Calculated properties

Within r2SCAN, Hg2SiO4 (Fddd) is found to have a formation energy per atom of -1.51 eV/atom.

Within r2SCAN, Zr₅RbON₅ (No. 11) is found to have a shear modulus μ of 113 GPa and a Young's modulus of 282 GPa.

Cu2CdSiTe2S2 (C2) was studied in HSE06, where its cell volume per atom equals 23.5 Å^3/atom.

P incorporated on the Te sublattice (PTe) in Be₂CdMg₂Te₅ (No. 4) was studied in the study of a defect (r²SCAN+rVV10, against HSE06's band edges, with one trapped carrier's self-interaction removed), where its defect formation energy at mid-gap under the most favorable growth conditions equals 0.37 eV.

Within r²SCAN+rVV10, Cd₈Hg₂₂GdLiS₃₂ (No. 111) is found to have a cell volume per atom of 25.4 Å^3/atom.

Measurements on Li3GaN2 (Ia-3) find a band gap of 4.15 eV (cubic). Within HSE06, Li3GaN2 (Ia-3) is found to have a computed smallest direct gap of 3.75 eV.

defect chalcopyrite In₂HgTe₄ was studied in r²SCAN+rVV10, where its shear modulus μ equals 15 GPa and its Young's modulus equals 38 GPa.

Within HSEsol, Ba15EuNi16O32 (Pm) is found to have a crystallographic density Dx of 6.08 g/cm³ and an energy above the lowest-energy combination of other phases of 14 meV atom⁻¹.

Within r2SCAN, a He interstitial defect (Heᵢ) in Ga₄Ni₆Y (No. 187) is found to have a ΔM_tot of the cell on adding one He atom of 0.00 μB.

Within r2SCAN, the (10-10) surface of MoB2 (P63/mmc) is found to have a surface energy σ of 2.86 J/m².

Within r2SCAN, VNiAgO₄ (No. 91) is found to have a cell volume per atom of 11.3 Å^3/atom.

Within r²SCAN+rVV10, In4GaAs5 (Imm2) is found to have a bulk modulus K of 62 GPa.

Hf₂Sc₂Ba₅O₁₁F₂ (No. 139) was studied in HSE06, where its computed bandgap equals 5.21 eV.

Experimentally, Mo3Bi2O12 (P21/c) has a density of 6.14 g/cm³ (α, monoclinic, pycnometry). Mo₃Bi₂O₁₂ (No. 14) was studied in r2SCAN, where its crystallographic density Dx equals 6.21 g/cm³, its energy above the lowest-energy combination of other phases equals -3 meV atom⁻¹ and its cohesion energy equals 5.18 eV/atom.

Within r²SCAN+rVV10, BaIr4Al4 (P4/mmm) is found to have a shear modulus μ of 48 GPa and a Young's modulus of 113 GPa.

Within RPBE, the (0001) surface of Pd2Pt3Hg2Bi4 (R-3m) (remark: on (0001), next to Hg and Pd) is found to have an E_ads(dissociated O₂, adjacent fragments, RPBE) of -0.54 eV.